{"compound": "ordered Hf0.5Ti0.5WO4", "space_group": "#6", "system": "at a pressure of 8 GPa", "method": "DFT-PBEsol", "density of states N(E) averaged over approximately EF ± 0.4 eV [states/eV per atom]": 0.366}
{"compound": "Nb2SSe3", "space_group": "P-6m2", "system": "+0.5% biaxial strain in the (0001) plane", "method": "PBE+D3(BJ)", "atomic volume [Å3/atom]": 20.8}
{"compound": "ordered Hf0.5Zr0.5SnTe4", "system": "sheet, biaxial in-plane strain ε = +0.75%", "method": "DFT-PBEsol", "work function Φ [eV]": 5.05}
{"compound": "intermetallic VFe2", "space_group": "#164", "method": "RPBE", "density of states at the Fermi energy [states/eV per atom]": 1.204, "Fermi-surface average of vF [10⁵ m/s]": 2.929, "spin polarization around the Fermi energy [%]": 1.95, "largest local spin magnetic moment μ_spin [Bohr magnetons]": 1.200}